Calculated properties

According to r²SCAN, L12 Ni3V has a calculated band gap E_g of 0.0 eV. At the HSE level, TiTa2C2 in Immm shows a calculated band gap E_g of 0.0 eV. According to r²SCAN, Al4AsP2Sb in Pmm2, no. 25 (external pressure of 0.5 GPa) has a calculated band gap E_g of 0.8 eV. According to GGA-PBEsol, BInNbTi2 in P4/mmm, no. 123 has an average volume per atom of 16 Å3/atom. At the r²SCAN level, AlMgO4Sc in R3m, no. 160 shows a formation enthalpy of -3.4 eV/atom. At the r²SCAN level, rhombohedral CrLaO3 (remark: not the ground state; without LO-TO splitting) shows a top zone-centre optical mode of 728 1/cm. According to optPBE-vdW, AlHfZr2 in P4/mmm, no. 123 has a lowest optical phonon frequency at Γ (imaginary shown as negative) of 138.2 1/cm. At the rVV10 level, Mo4SSe5Te2 in P1, no. 1 shows a calculated band gap E_g of 0.7 eV. According to r²SCAN-L, O8PbRb2Se2 in R-3m, no. 166 has an average volume per atom of 16 Å3/atom. At the LDA level, Cd4SSeTe2 in P-42m, no. 111 (sheared by +2.25% between the [001] and [100] axes) shows an energy relative to the unstrained structure of 0.972 meV/atom and a shear stress σ_s of 0.469 GPa. At the AK13 level, Hf2SSe5Zr in P3m1, no. 156 (ε_[11-20] = -0.5%, uniaxial) shows a calculated lowest direct bandgap of 1.314 eV. According to SevenNet-l3i5 (machine-learned potential), Al3N2P in P3m1, no. 156 has a lowest optical phonon frequency at Γ (imaginary shown as negative) of 52.83 1/cm.